Computed values

1. CoGa2Al6 (No. 189), fluorine at an interstitial site (F_i): DFT (r2SCAN) binding energy of a single interstitial F atom 3.04 eV, ΔV on adding one F atom 15.5 Å³, change in total magnetic moment of the cell on adding one F atom 0.00 μB